First-principles data

Crystal & Symmetry & Case & Method & Result \\
\hline
Ag2GaTe3 & Cc, monoclinic & (13-3) surface plane & r2SCAN+rVV10 & surface energy per unit area 0.43 J/m2 \\
orthorhombic lutetium nickelate & - & - & r2SCAN+rVV10 & shear elastic modulus 95 GPa; E 249 GPa \\
K2InBi & Pbcm, orthorhombic & - & r2SCAN+rVV10 & total magnetic moment per atom 0.00 μB/atom \\
Y4Mg3In & Im-3m, cubic & - & r²SCAN & specific surface energy of the easiest face in its most favourable termination 1.03 J/m2 \\
Gd3AlO6 & Cmc2_1, orthorhombic & (110) surface plane & r²SCAN & adsorption energy E_ads of NH3 on a surface metal or metalloid cation -0.96 eV \\
V3Ga2N & P4_132, cubic & - & r2SCAN+rVV10 & formation energy -0.73 eV per atom \\
TiNb7 & I4/mmm & - & LDA & shear elastic modulus 17 GPa; E 50 GPa \\
chalcopyrite GaAlAs2 & - & - & r²SCAN & mean atomic volume 22.8 Å^3/atom \\